Simulation summary

(001)-oriented hydroxylated monoclinic HfO₂ with 7.6 bridging OH per nm², recoil ejection of Hf from the surface, kick along the outward normal to the Hf atom, which has 6 Hf-O bonds to the surface and lies 1.70 Å below the highest atom, 1.06 nm² cell at 0 K, one trajectory after a recoil of 12.63 eV, the departing fragment being the kicked atoms with any ligands that hung on them, less any that have broken away by r2SCAN molecular dynamics (remark: may be off, as the trajectory didn't conserve energy well) => restoring force on the departing fragment at 199.25 fs 1.50 eV/Å, restoring force on the departing fragment at 249.91 fs 3.56 eV/Å, restoring force on the departing fragment at 318.91 fs -3.45 eV/Å, restoring force on the departing fragment at 383.41 fs -0.76 eV/Å, restoring force on the departing fragment at 449.41 fs 1.54 eV/Å, restoring force on the departing fragment at 528.91 fs -0.76 eV/Å